First-principles data

Crystal & Symmetry & Case & Functional & Result \\
\hline
LaYNi4Ga2 & P-6m2 & - & SevenNet-0 (machine-learned potential) & lowest optical phonon at the zone centre (negative if imaginary) 52.64 cm⁻¹ \\
Sr4Zr3O10 & I4/mmm & +3% uniaxial strain along [100], other dimensions held & HSE & mean distance to the nearest neighbour 2.216 Å; shortest distance from Zr to its first shell of neighbours 2.059 Å; longest distance from Zr to its first shell of neighbours 2.130 Å \\